Calculated properties

IrRh2Pt [P4/mmm], (110) surface, 5.7 Å film
functional: PET-OMAD-S (machine-learned potential)
surface energy: 2.61 J/m2

GaAlBi2 [R3m], (11-20) surface, 11.2 Å film
functional: PET-MAD-S 1.6 (machine-learned potential)
surface energy: 0.46 J/m2

monoclinic Cl2HgO2Pb2 (110) surface [#12], 11.0 Å film
functional: DFT (r2SCAN)
surface energy: 0.38 J/m2

La3SnSb2 [Immm], (100) surface, 9.0 Å film
functional: HSE12s
remark: doubtful: it includes the strain energy of another functional's geometry
surface energy: 0.90 J/m2